## Cu5Pt in No. 8, neutral Cu vacancy (VCu) (site 4 of 5), cell size N_atoms = 36
PBEsol results
density of states within about 0.4 eV of the Fermi level: 0.405 states/eV per atom

## BaPd4SnP2 in P4/mmm, neutral P vacancy, 32-atom cell
PBEsol results
density of states within about 0.4 eV of the Fermi level: 0.543 states/eV per atom

## Pt3IrCa2Si4 in No. 115, neutral Si vacancy (VSi) (site 2 of 3), cell size N_atoms = 30
HSE06 results
density of states within about 0.4 eV of the Fermi level: 0.314 states/eV per atom

## Al2AuBaGe in No. 107, Ge-site Si (SiGe), sublattice concentration 1/5
r2SCAN+SOC results
density of states within about 0.4 eV of the Fermi level: 0.300 states/eV per atom

## NbTaSi2P2 in No. 99, neutral P vacancy (VP) (next to 1 Nb, 4 P and 4 Ta), cell size N_atoms = 24
r²SCAN results
density of states within about 0.4 eV of the Fermi level: 0.242 states/eV per atom

## RuPt14Pd in P4/mmm, neutral Pt vacancy (site 5 of 5), 32-atom cell
SOGGA results
density of states within about 0.4 eV of the Fermi level: 1.452 states/eV per atom

## TcNa2I6 in No. 148, I-site Cl (ClI), sublattice concentration 1/24
OFR2 results
density of states within about 0.4 eV of the Fermi level: 0.837 states/eV per atom

## Ti3C2O in No. 12
HSEsol results
density of states within about 0.4 eV of the Fermi level: 0.248 states/eV per atom

## AlLa5Mg4 in No. 123, neutral Mg antisite on the Al site (MgAl), cell size N_atoms = 40
OFR2 results
density of states within about 0.4 eV of the Fermi level: 1.009 states/eV per atom

## SnPt3Sc2 in No. 164
r²SCAN results
density of states within about 0.4 eV of the Fermi level: 0.454 states/eV per atom

## Mo3CrC2N2 in No. 156
LAK results
density of states within about 0.4 eV of the Fermi level: 0.363 states/eV per atom

## Co2PdNi in P-6m2, neutral C interstitial, 36-atom cell
r²SCAN results
density of states within about 0.4 eV of the Fermi level: 0.949 states/eV per atom
spin polarisation near the Fermi level: -67.36 %
largest spin moment on one atom: 2.089 μB

## MnPd2Sn in Fm-3m, Ga substituting for Sn, 1 in 8
PBEsol results
density of states within about 0.4 eV of the Fermi level: 0.479 states/eV per atom
spin polarisation near the Fermi level: -21.24 %
net spin moment of the cell: 32.73 μB
largest spin moment on one atom: 3.979 μB

## BiIn3Te4 in No. 139, neutral Bi antisite on the Te site (BiTe) (next to 1 Bi and 5 In), cell size N_atoms = 32
PBEsol results
density of states within about 0.4 eV of the Fermi level: 0.457 states/eV per atom

## Bi2Mg6N in No. 225, neutral Mg antisite on the Bi site (MgBi), cell size N_atoms = 36
v2-sregTM results
density of states within about 0.4 eV of the Fermi level: 0.209 states/eV per atom

## Nb3Au in Pm-3n, In substituting for Au, 1 in 8
PBEsol results
density of states within about 0.4 eV of the Fermi level: 1.147 states/eV per atom

## Zn3Zr in No. 194
HSE06 results
density of states within about 0.4 eV of the Fermi level: 0.326 states/eV per atom

## TiZr2Mg in No. 123
LDA results
density of states within about 0.4 eV of the Fermi level: 0.925 states/eV per atom

## Heusler AlNi2Ti, Al-site Pb (PbAl), sublattice concentration 1/8
LDA results
density of states within about 0.4 eV of the Fermi level: 0.753 states/eV per atom

## delta-Ni2Al3, Ni-site Cu (CuNi), sublattice concentration 1/18
mBEEF results
density of states within about 0.4 eV of the Fermi level: 0.259 states/eV per atom

## Fe3Ti2Sc in No. 123, Ti-site Ta (TaTi), sublattice concentration 1/8
r2SCAN+rVV10 results
density of states within about 0.4 eV of the Fermi level: 0.490 states/eV per atom

## HfCoGe2 in P4/nmm, Sc substituting for Hf, 1 in 8
rev-vdW-DF2 results
density of states within about 0.4 eV of the Fermi level: 0.536 states/eV per atom

## Al2Ni4TiSc in No. 38
r²SCAN results
density of states within about 0.4 eV of the Fermi level: 0.698 states/eV per atom

## D024 Pt3Ti in No. 194, Ti-site Mg (MgTi) (site 2 of 2), sublattice concentration 1/12
optB88-vdW results
density of states within about 0.4 eV of the Fermi level: 0.512 states/eV per atom